Formula & Space group & Case & Functional & Remark & Result \\
\hline
Mo$_{2}$WS$_{3}$Se$_{3}$ & Cm & sheet, layer count 2 & PBE+D3(BJ) & - & cleavage energy 0.56 J/m² \\
(11$\bar{2}$0) NbP surface & P$\bar{6}$m2 & film 8.3 angstroms in thickness & DFT-LDA & doubtful: it includes the strain energy of another functional's geometry & surface energy 2.64 J/m² \\